CuAu3Ag2Sn2 (space group #224)
functional: r2SCAN meta-GGA
remark: doubtful: the cell and its end members may not have kept one structure
excess enthalpy over a mechanical mixture of Fm-3m Cu2AgSn and Fm-3m Au2AgSn: 30.39 meV/atom